Computed values

## lone chlorine adatom on a hexagonal BN monolayer
PBEsol results
remark: the same calculation in r2SCAN+rVV10 missed its lab check on barriers
hopping diffusion barrier in the easiest direction: 0.216 eV

## single lead atom on the (100) face of palladium
PBEsol results
remark: the same calculation in r2SCAN+rVV10 missed its lab check on barriers
hopping diffusion barrier in the easiest direction: 0.696 eV
barrier for exchange with a surface atom: 1.115 eV

## Sn/1T-ZrS2 monolayer (single adatom)
HSE06//r2SCAN+rVV10 results
remark: the same calculation in r2SCAN+rVV10 missed its lab check on barriers; the program warned about an electronic state; may depend on the cell and k-mesh
hopping diffusion barrier in the easiest direction: 0.458 eV

## a single Co adatom on Mo(110) under 3% of biaxial compression
PBEsol results
remark: not checked against measurements; functionals disagree on its spin
hopping diffusion barrier in the easiest direction: 0.559 eV

## isolated Ag adatom on Ti(0001) under 3% biaxial compressive strain
r2SCAN+rVV10 results
remark: not checked against measurements; a barrier under about 0.01 eV isn't resolved; the clean slab's structure differs between functionals
hopping diffusion barrier in the easiest direction: 0.007 eV

## a single Ni adatom on Rh(110)
PBEsol results
remark: the same calculation in r2SCAN+rVV10 missed its lab check on barriers
hopping diffusion barrier in the easiest direction: 0.541 eV
hopping diffusion barrier in the second easiest direction: 1.452 eV

## a single Pb adatom on bare GaN(10-10)
HSE06//r2SCAN+rVV10 results
remark: the same calculation in r2SCAN+rVV10 missed its lab check on barriers; assumes that the spin changes freely along the path
hopping diffusion barrier in the easiest direction: 0.525 eV
hopping diffusion barrier in the second easiest direction: 1.260 eV